DFT results

cubic Mo3Si(110) on a cubic InP(110) substrate was studied in r2SCAN+rVV10, where its shortest distance across equals 2.40 Å and its interface dipole equals -0.686 eV.

Within r2SCAN+rVV10 with HSE06 band edges, the Rh(111)/LaGaO3(120) interface is found to have an electron barrier of 2.77 eV.

Within r2SCAN+rVV10 with HSE06 band edges, Fm-3m BaF2(110) on R-3m CuGaO2(01-12) is found to have a valence offset (film less substrate) of -3.31 eV and a conduction offset (film less substrate) of 3.08 eV.

Within r2SCAN+rVV10, Ta2SrSb2O9 [#42] is found to have a work of adhesion to Ag(001) by r2SCAN+rVV10 of 0.67 J/m², an energy of the interface with Ag(001) by r2SCAN+rVV10 of 1.83 J/m² and a wetting ratio with Ag(001) by r2SCAN+rVV10 of 0.26.

the ScTa/a-Al2O3 interface was studied in r2SCAN (remark: a learned potential made the glass; this method failed a lab check: effective work function on HfO₂), where its effective work function equals 3.57 eV.

Within r2SCAN+rVV10 with HSE06 band edges, I41/amd LuPO4(110) on P4mm BaTiO3(100) is found to have a valence offset (film less substrate) of -1.23 eV and a conduction offset (film less substrate) of 3.78 eV.

Within r2SCAN+rVV10 with HSE06 band edges, SnSe(010) [Cmcm] grown on rhombohedral NaNO3(11-20) is found to have a valence offset (film less substrate) of 3.81 eV and a conduction offset (film less substrate) of -0.833 eV.

Within r2SCAN with HSE06 band edges, BeTa on amorphous HfO2 (remark: a learned potential made the glass; doubtful) is found to have a hole barrier of 4.19 eV.

Within r2SCAN+rVV10, orthorhombic PbCl2(001) on an orthorhombic BaCl2(001) substrate is found to have a work of separation of 0.689 J/m², a shortest distance across of 2.99 Å and an interface dipole of 0.0375 eV.

tetragonal PtS(112) on a tetragonal PrOI(001) substrate was studied in r2SCAN+rVV10, where its work of separation equals 0.382 J/m², its shortest distance across equals 2.79 Å and its interface dipole equals 0.963 eV.

rock-salt KI(100) on a monoclinic ZnWO4(110) substrate, coincidence cell 2 was studied in r2SCAN+rVV10, where its work of separation equals 0.533 J/m², its shortest distance across equals 2.61 Å and its interface dipole equals -2.12 eV.

Within r2SCAN+rVV10 with HSE06 band edges, rhombohedral KNdTe2(10-14) grown on tetragonal InGaSb2(100) [zincblende (110)] (remark: 4f levels left out) is found to have a valence offset (film less substrate) of -0.893 eV and a conduction offset (film less substrate) of 0.583 eV.